compound, space group, system, theory, result
Co10GeB3, "Fm-3m, No. 225", single lithium impurity atom, DFT (r2SCAN), Li solution energy E_sol 0.11 eV; solution enthalpy ΔH_sol of Li at the solid solubility limit 0.58 eV; lattice volume change per dissolved lithium atom 2.0 Å^3
MnP-type PdSi, "Pnma, No. 62", single lithium impurity atom, DFT (r2SCAN), Li solution energy E_sol -0.71 eV; solution enthalpy ΔH_sol of Li at the solid solubility limit 0.05 eV; lattice volume change per dissolved lithium atom -1.8 Å^3; binding energy between a vacancy and a solute Li atom -0.36 eV
Zr3MgN4, "I4/mmm, No. 139", single lithium impurity atom, DFT (r2SCAN), Li solution energy E_sol -1.56 eV; solution enthalpy ΔH_sol of Li at the solid solubility limit -0.07 eV; lattice volume change per dissolved lithium atom -0.9 Å^3
PtGe64, "R-3m, No. 166", single lithium impurity atom, DFT (r2SCAN), Li solution energy E_sol -2.33 eV; solution enthalpy ΔH_sol of Li at the solid solubility limit -1.26 eV; lattice volume change per dissolved lithium atom -2.4 Å^3
Hf4C3N, "R-3m, No. 166", single lithium impurity atom, DFT (r2SCAN), Li solution energy E_sol 0.82 eV; solution enthalpy ΔH_sol of Li at the solid solubility limit 1.38 eV; lattice volume change per dissolved lithium atom -1.4 Å^3